formula  space group  theory  volume [Å³ per atom]
C12H12N4NiO4  Fddd  r²SCAN+rVV10  9.9
Fe3Am(BO3)4  C2  r²SCAN+U  10.2